DFT results

| compound | theory | remark | result |
|---|---|---|---|
| SiN(C(CH<sub>3</sub>)(NCH<sub>3</sub>))(CH<sub>3</sub>) adsorbed on the Ru(10-15) surface | rev-vdW-DF2 | this method missed its lab check | reaction energy of formation from gaseous CH<sub>4</sub>, NH<sub>3</sub>, SiH<sub>4</sub> and H<sub>2</sub> 0.06 eV |
| Al(CH<sub>3</sub>)F/Mo(110) | RPBE//rev-vdW-DF2 | the same calculation in rev-vdW-DF2 missed its lab check; some starts fell apart, so it may be short-lived | E<sub>form</sub> using solid Al and CH<sub>4</sub>, HF and H<sub>2</sub> gases as references -1.49 eV |